{"formula": "intermetallic PdAgZn2(110)", "sg": "Fm-3m", "case": "4.3 Å thick film", "xc": "HSE06 hybrid DFT", "remark": "doubtful: it includes the strain energy of another functional's geometry", "surface energy per unit area [J/m²]": 0.93}